Crystal	System	Method	Remark	Stable net charge for E_F anywhere between E_v and E_c of bixbyite In2O3 [e]
oxygen vacancy complexed with 2 F in the vicinity of the interface of amorphous Al2O3 with bixbyite-type In2O3(001)	5.2 Å into the amorphous Al2O3 from interface 1	DFT-r2SCAN	one site in one model; shallow levels aren't counted	0.00